First-principles data

crystal; case; theory; result
NbWSi4; thin film exposing the (100) face, thickness ≈ 8 Å, indexed as {001} in the underlying tetragonal cell, As substituted for the outermost Si; GGA-PBEsol; density of states within about 0.2 eV of the Fermi level 0.513 states/eV per atom
rock-salt calcium selenide (110); film thickness 8.3 Å; PET-MAD-S 1.6 (machine-learned potential); surface energy 0.9 J/m²